DFT results

With Boltzmann equation in PET-MAD, on a structure that the potential relaxed and DFT didn't, we obtain for SrPbTeO6 in P312, #149 (temperature: 300) a mean LTC at 300 K (phonon Boltzmann equation, machine-learned force field) of 5.49 W/(m·K), a maximum directional lattice thermal conductivity κ_lat at T = 300 K (BTE with MLIP force constants) of 6.41 W/(m·K), a lowest principal lattice thermal conductivity (LTC) at 300 K from a phonon BTE calculation with a machine learning potential (MLP) of 3.66 W/(m·K), a κL anisotropy (max/min) at 300 K from the phonon BTE with an ML potential of 1.75, an isotopically pure mean κL at 300 K (MLIP, BTE) of 5.53 W/(m·K) and an average phonon linewidth-to-frequency ratio at 300 K from the Boltzmann transport equation with a machine-learned interatomic potential of 1.40 %.